[DFT-PBEsol] GeSi2N4 (Pm, #6): shortest N–neighbor distance in the first coordination shell = 1.726 angstrom, largest N–ligand distance in the first coordination shell = 1.847 angstrom
[DFT-PBE] ordered Hf0.5Zr0.5N (C2/m, #12): shortest N–neighbor distance in the first coordination shell = 2.246 angstrom, largest N–ligand distance in the first coordination shell = 2.327 angstrom
[DFT (LDA)] ordered Hf1.5Zr1.5CN (Pm, #6): shortest N–neighbor distance in the first coordination shell = 2.197 angstrom, largest N–ligand distance in the first coordination shell = 2.302 angstrom
[DFT-PBEsol] HfZrTi4N6 (C2): shortest N–neighbor distance in the first coordination shell = 2.096 angstrom, largest N–ligand distance in the first coordination shell = 2.230 angstrom
[DFT-PBE] Ta5NbN6 (Cm, #8): shortest N–neighbor distance in the first coordination shell = 2.049 angstrom, largest N–ligand distance in the first coordination shell = 2.188 angstrom
[DFT-PBE] ordered Ta0.5Nb0.5N (C2, #5): shortest N–neighbor distance in the first coordination shell = 2.213 angstrom, largest N–ligand distance in the first coordination shell = 2.276 angstrom